Q: What does PET-OMAD-S (machine-learned potential) give for Sc2YN3 (Immm, #71) (remark: without LO-TO splitting)?
A: The highest phonon wavenumber at q = 0 (without LO–TO splitting) is 552 1/cm.

Task: estimate the PET-OMAD-S (machine-learned potential) result for La2Pd2ZnSn (Pc, #7) (remark: without LO-TO splitting).
Answer: highest phonon wavenumber at q = 0 (without LO–TO splitting) 194 1/cm

Q: What does PBE give for InGaPAs (P3m1) (remark: without LO-TO splitting)?
A: The highest phonon wavenumber at q = 0 (without LO–TO splitting) is 329 1/cm.

Task: estimate the PET-OMat-S (machine-learned potential) result for Ga2AlAs3 (Imm2, #44) (at the lattice parameters of Ga2AlP3) (remark: without LO-TO splitting).
Answer: highest phonon wavenumber at q = 0 (without LO–TO splitting) 403 1/cm